Computed values

| crystal | case | theory | remark | result |
|---|---|---|---|---|
| InGaZnO₄ (amorphous) | Zn atom (bonded to 4 O; 3.59 Å from the defect) at interstitial H (charge -1; as H on metal; nearest metals Zn at 1.6 Å, Ga at 1.9 Å, Zn at 2.7 Å, Zn at 3.0 Å and Zn at 3.6 Å) | HSE06 on r²SCAN geometries | such values missed their lab check; a learned potential made the glass; usually not the lowest form at this charge | quadrupole coupling C_Q of ⁶⁷Zn 21.0 MHz |
| In-Ga-Zn oxide (amorphous, 5:1:3 metal atomic ratio) | Zn atom (bonded to 4 O; 2.42 Å from the defect) at interstitial H (charge -1; as a hydroxyl; nearest metals Zn at 2.4 Å, Ga at 2.5 Å, In at 2.6 Å, In at 2.7 Å and In at 2.8 Å) | HSE06 on r²SCAN geometries | such values missed their lab check; a learned potential made the glass; metals trap two of the electrons, and in HSE06 such forms are almost never as stable as charge +1 | quadrupole coupling C_Q of ⁶⁷Zn 23.8 MHz |
| amorphous In-Zn mixed oxide with a molar In-to-Zn ratio of 1:3 | Zn atom (bonded to 4 O; 2.38 Å from the defect) at interstitial H (charge -1; as a hydroxyl; nearest metals Zn at 2.2 Å, Zn at 2.4 Å, Zn at 2.4 Å, In at 2.6 Å and Zn at 2.7 Å) | LAK on r²SCAN geometries | such values missed their lab check; a learned potential made the glass; it may ionize in a larger cell; metals trap two of the electrons, and in HSE06 such forms are almost never as stable as charge +1; includes a lasting rearrangement of the glass | quadrupole coupling C_Q of ⁶⁷Zn 16.3 MHz |
| amorphous In-Ga-Zn oxide (In:Ga:Zn = 1:1:4) | Zn atom (bonded to 4 O; 3.45 Å from the defect) at an O vacancy holding one H (charge +1; as H on metal; the missing O was bonded to 4 Zn; nearest metals Zn at 2.0 Å, Zn at 2.0 Å, Zn at 2.0 Å, Zn at 3.0 Å and Zn at 3.4 Å) | r2SCAN meta-GGA | such values missed their lab check; a learned potential made the glass; the sign means little, as η is near 1 | quadrupole coupling C_Q of ⁶⁷Zn 32.0 MHz; field-gradient asymmetry η 0.97 |
| In-Ga-Zn oxide (amorphous, 1:1:2 metal atomic ratio) | Zn atom (bonded to 5 O; 3.68 Å from the defect) at interstitial H (charge -1; as H on metal; nearest metals Zn at 1.7 Å, Zn at 1.7 Å, Zn at 2.7 Å, In at 2.9 Å and Zn at 3.0 Å) | r2SCAN meta-GGA | such values missed their lab check; a learned potential made the glass; usually not the lowest form at this charge | quadrupole coupling C_Q of ⁶⁷Zn 24.2 MHz; field-gradient asymmetry η 0.28 |
| amorphous Ga-Zn oxide (Ga:Zn = 1:5) | Zn atom (with a share of the trapped electrons; neighbours O at 1.89, 2.00 and 2.20 Å; nearest metal Ga at 2.35 Å; 4.73 Å from the defect) at interstitial H (charge -1; as a hydroxyl; nearest metals Zn at 2.4 Å, Zn at 2.4 Å, Zn at 2.4 Å, Ga at 2.9 Å and Zn at 2.9 Å) | HSE06 on r²SCAN geometries | such values missed their lab check; a learned potential made the glass; metals trap two of the electrons, and in HSE06 such forms are almost never as stable as charge +1 | quadrupole coupling C_Q of ⁶⁷Zn -29.2 MHz; field-gradient asymmetry η 0.68 |